Computed values

[r²SCAN] TaSn3SSe7 (Pm): DOS near EF (about ±0.4 eV) = 0.185 states/eV per atom
[SevenNet-l3i5 (machine-learned potential)] W2MoGe2Si4 (I4mm): softest optical mode frequency at q = 0 (negative if unstable) = 79.73 cm^-1
[r2SCAN+SOC] (10-10) SrAgIn surface (P-62m), 20.2 Å film: electron work function = 2.58 eV
[GGA-PBEsol] (10-11) hcp aluminium surface (P6_3/mmc), 15.3 Å film: γ_surf = 0.98 J/m^2 [experiment: Al (Fm-3m): mean surface energy 0.98 J/m² (solid-vapor surface)]
[r²SCAN] Zr4GaGe7 (C2), Pb substituting for Ga, 1 in 4: DOS near EF (about ±0.4 eV) = 0.223 states/eV per atom
[WC] Ti3W (Cmcm), (001) surface, 6.6 Å film (remark: doubtful: it includes the strain energy of another functional's geometry): γ_surf = 2.33 J/m^2
[PBEsol+DMFT] ordered CuS0.5Te0.5 (I-42d): largest long-lived d-shell local moment in the paramagnetic state = 0.014 μB, largest unscreened (instantaneous) d-shell local moment = 0.437 μB
[WC] InO (I4/mmm): volume per atom = 18.1 Å³/atom
[PET-MAD-S 1.6 (machine-learned potential)] BeTlBr3 (C2/m) (remark: without LO-TO splitting): ω_max(Γ) = 532 cm^-1
[r²SCAN] KVF2Cl2 (P4/mmm): DOS near EF (about ±0.4 eV) = 0.318 states/eV per atom, spin polarisation of the electronic states near the Fermi level = 100 %, maximum local spin moment = 1.809 μB
[PET-OMAD-S (machine-learned potential)] Y3Zn2Ga4 (C2/m), Zr substituting for Y (site 2 of 2), 1 in 9: energy of substitution = 0.34 eV
[r²SCAN] (110) Sc4Rh3Cu surface (P4/mmm), 4.5 Å film: DOS near EF (about ±0.2 eV) = 0.505 states/eV per atom
[LDA] TiWAs2 (Pmc21): DOS near EF (about ±0.4 eV) = 0.459 states/eV per atom
[r2SCAN+rVV10] MoS2Cl3 (P21/c), neutral Cl vacancy (site 2 of 3), 24-atom cell: total spin magnetic moment of the cell = 1 μB, maximum local spin moment = 0.806 μB
[LDA] (11-20) CaLaPTe surface (R3m), 10.8 Å film: computed energy band gap = 0.55 eV
[HSE] gamma′-trinickel aluminide (Pm-3m), Rh at the Al position (RhAl), 1 in 8 (remark: doubtful): energy of substitution = 2.13 eV
[LDA] (11-20) NaRhS2 surface (P-3m1), 7.2 Å film (remark: doubtful: it includes the strain energy of another functional's geometry): γ_surf = 1.16 J/m^2
[GGA-PBEsol] Ti2NbSb, (110) film, about 10 Å thick (on the ordered crystal's own axes), with P for the outermost Sb: DOS near EF (about ±0.2 eV) = 1.102 states/eV per atom
[MS1] Ba3In2As4 (C2/m), (110) surface, 12.5 Å film: E_vac − E_CBM = 2.77 eV
[HSEsol] CuTa2O6 (copper(II) tantalate) (Imm2): computed energy band gap = 3.01 eV [experiment: CuTa2O6 (phase not stated): band gap 2.4 eV (approximate)]
[HSE] BeP2 (beryllium diphosphide) (C2/c), Al at the P position (AlP) (site 1 of 5), 1 in 16 (remark: doubtful: it includes the strain energy of another functional's geometry): energy of substitution = 2.46 eV
[r2SCAN+rVV10] Ti3Ir2NiInAl2 (Amm2): volume per atom = 15.2 Å³/atom
[r²SCAN] Sn3Ge5Si4 (Pm): ΔHf = 0.09 eV atom⁻¹
[HSE] (11-20) SrRh2O6 surface (P-31m), 5.2 Å film (remark: doubtful: this k-mesh is coarse for a metal): E_vac − E_CBM = 4.69 eV